Formula & Symmetry & Theory & ΔHf [eV per atom] \\
\hline
orthorhombic Co2Au2In3Sn intermetallic & Pmm2 & PET-OMat-S (machine-learned potential) & -0.03 \\